According to DFT-HSE06, orthorhombic HgS [Pmn2_1, no. 31] has an onset of strong absorption (10 per μm) of 2.345 eV, a reflectance at 589 nm of 29.13 %, a refractive index at 589 nm of 3.331, an extinction coefficient at 589 nm of 0.206, a refractive index at 193 nm of 1.730 and an extinction coefficient at 193 nm of 1.635. When HgS (cinnabar, P3121) is measured, the refractive index is 2.854 (at 589 nm). At the HISS level, triclinic CdCu5As2S6Se2 [P1, no. 1] (short dopant–dopant distance) (remark: doubtful: it includes the strain energy of another functional's geometry) shows an interaction energy of the pair (negative for attraction) of -0.178 eV. At the BLYP level, the (101) surface of Zr5GaSn2 [I4/mcm] (12.2 Å film) shows a density of states within about 0.2 eV of the Fermi level of 1.019 states/eV per atom. At the BLYP level, a (10-11) slab of rhombohedral Ni3Si4 [R-3m, no. 166] (9.3 Å slab) shows a density of states within about 0.2 eV of the Fermi level of 0.423 states/eV per atom. At the DFT-r2SCAN level, Ta(Nb) in trigonal Ti2NbRu6Al3 [P-3m1, no. 164] (1 out of 4) shows a density of states within about 0.4 eV of the Fermi level of 0.687 states/eV per atom. According to HSE12, Cd(Hg)[0] in monoclinic Cd3Hg2Te5 [Cm, no. 8] (supercell of 30 atoms) has a calculated widest gap near the Fermi level of 1.174 eV and a calculated gap between filled and empty levels of 1.174 eV. At the HSE12 level, the (11-20) surface of La2ZnVO6 [R-3] (8.4 Å film) (remark: doubtful: the result may have an error that comes from the set-up or the analysis) shows a largest spin moment on one atom of 0.823 μB. According to HISS, a (100) slab of tetragonal MgLaPd2Al [P4/nmm, no. 129] (6.4 Å slab) (remark: doubtful: it includes the strain energy of another functional's geometry) has a surface energy of 1.10 J/m2. According to DFT-PBEsol, Na(Zr) in tetragonal HfZrAg [I4mm, no. 107] (1 out of 9) has a substitution energy of 2.03 eV. At the DFT-HSE06 level, Cd3Zn3S4Se2 [Cm] shows a mean distance from S to its 4 nearest neighbours of 2.459 Å. At the DFT-HSE06 level, the (100) surface of Zn2CdTe3 [Cmc21] (19.7 Å film) shows a mean distance to the nearest neighbour of 2.664 Å, a distance between the film's outermost nuclei of 18.27 Å and a shortest distance between two atoms of 2.577 Å. According to HSEsol, a (100) slab of Fe3Ir8 (~8 Å slab cut parallel to the {510} planes of the cubic parent structure) has a density of states within about 0.2 eV of the Fermi level of 0.531 states/eV per atom, a spin polarisation near the Fermi level of -1.49 % and a largest spin moment on one atom of 3.589 μB. According to DFT-HSE06, the (100) surface of Mg2AuGaSe4 [I-42m] (8.9 Å film) has a calculated smallest direct gap of 2.219 eV. According to r2SCAN+rVV10, rhombohedral Mg3Sc6O [R-3m, no. 166] has a density of states within about 0.4 eV of the Fermi level of 1.223 states/eV per atom. At the PET-OMat-S (machine-learned potential) level, Va(Ge)[0] (next to 2 Co, 2 Ge, 2 Ni and 5 Si) in monoclinic Co2Ni2Si3Ge5 [Cm, no. 8] (36 atoms per supercell, pure elements as reference) shows a formation energy of 1.23 eV. According to DFT-HSE06, a (100) slab of orthorhombic Sc2NiIn2Sn4 [Cmmm, no. 65] (4.2 Å slab) has a density of states within about 0.2 eV of the Fermi level of 0.466 states/eV per atom. At the DFT-HSE06 level, As(Se) (site 5 of 5) in triclinic Mg2Cd4Se5Te [P1, no. 1] (1 out of 20) shows a calculated widest gap near the Fermi level of 1.436 eV and a calculated gap between filled and empty levels of 0.000 eV. At the vdW-DF level, monoclinic NiAg2CuO4 [P2/m, no. 10] (remark: doubtful: the smearing may have much effect on the result) shows a largest spin moment on one atom of 0.001 μB. At the DFT-HSE06 level, Au substituting for Ir in IrGe4 [P3121] (1 in 6) shows a density of states within about 0.4 eV of the Fermi level of 0.158 states/eV per atom. At the DFT-HSE06 level, a (001) slab of cubic V [Pm-3n, no. 223] (6.5 Å slab) (remark: doubtful: it includes the strain energy of another functional's geometry) shows a surface energy of 2.96 J/m2. Experimentally, V (bcc, Im-3m) has a mean surface energy of 2.5 J/m². At the DFT-HSE06 level, cubic LiCu2Si [Fm-3m, no. 225] shows a calculated band gap of 0.00 eV. At the DFT-r2SCAN level, triclinic Li2AlGaSeTe3 [P1, no. 1] shows a calculated band gap of 2.27 eV. According to rMS-RPBEl, a (110) slab of orthorhombic VTiSi4 [F222, no. 22] (8.1 Å slab) (remark: doubtful: it includes the strain energy of another functional's geometry) has a surface energy of 2.43 J/m2. At the DFT-PBEsol level, cubic Hf3ZrPd4Cu4In4 [P-43m, no. 215] shows a volume of 16.6 Å³/atom. At the DFT-r2SCAN level, Sb substituting for Nb in WC-type NbN [P-6m2] (1 in 18) shows a lattice constant a of 2.958 Å, a lattice constant c of 2.901 Å, a mean distance from the doped site to its 6 nearest neighbours of 2.386 Å and a change in volume per atom of 1.239 %. According to SevenNet-0 (machine-learned potential), Ni(Au) (8-fold site) in hexagonal CaAu5 [P6/mmm, no. 191] (1 out of 30) has a substitution energy of 0.44 eV. According to DFT-r2SCAN, a (010) slab of monoclinic CaGa4 [C2/m, no. 12] (9.1 Å slab) has a surface energy of 0.95 J/m2. According to r2SCAN+SOC, the (10-10) surface of LaPdSn [P-62m] (6.6 Å film) has a surface energy of 1.14 J/m2. At the DFT-PBEsol level, a (010) slab of monoclinic LaPdCuSn2 [P2_1/m, no. 11] (11.1 Å slab) shows a density of states within about 0.2 eV of the Fermi level of 0.567 states/eV per atom. At the HSE12s+SOC level, a (11-20) slab of rhombohedral Zn4S3Te [R3m, no. 160] (7.8 Å slab) shows an electron affinity of 3.23 eV. According to DFT-PBEsol, orthorhombic InSe [Pmmn, no. 59] has a density of states within about 0.4 eV of the Fermi level of 0.176 states/eV per atom. At the r2SCANh level, a neutral Se-on-S antisite (site 3 of 3) in Hf4S3Se4Te [Pm] (24-atom cell) shows a calculated widest gap near the Fermi level of 0.616 eV and a calculated gap between filled and empty levels of 0.616 eV.